[r2SCAN+rVV10] bare W(110), inhibitor layer of 1-hexyne (bound by BuCCH → C6H9* + ½ H2), 1.48 nm² cell, 0.7 molecules per nm²: mean d_C-W at the adsorbate-surface interface = 2.20 Å, average Bader charge on each molecule's largest adsorbed fragment = -1.51 e, change in surface dipole moment per simulation cell from the uninhibited surface (positive when its positive end faces outward) = 0.43 e Å